Computed values

Compound, Case, Method, Remark, ΔE_rxn (separated reactants → product) [eV]
Si(100)-(2×1) surface with every surface dimer terminated by one H per atom, "etch step (*O)2(*SiH)SiH + H(g) → (*O)2SiH2 + *SiH• (H• breaking the Si-Si dimer bond; O inserted in two of its back bonds), cell area 1.18 nm²", HSE06-D3(BJ)//r2SCAN+rVV10, not checked against measurements, -1.41